Calculated properties

Q: What does r2SCAN ΔSCF on r2SCAN+rVV10 geometries give for a surface Ti atom (bonded to 5 O, and to F of the adsorbate; 0.5 Å below the adsorbate-free surface's top heavy atom; one of 2 alike) beside reacted NF3 (split into NO (with O from the slab, with no bond to the surface) and 3 × F (on Ti)) on bare (101) surface of anatase TiO2 (surface coverage 0.86 nm⁻²) (remark: its lab check passed, but had no case like this; its calibration, in a metal, may not carry over; other products may be lower; less sure for a transition metal in a compound)?
A: The E_B(Ti 2p3/2) (adsorbate-free surface E_vac = 0, calibrated to one experimental line) is 463.67 eV.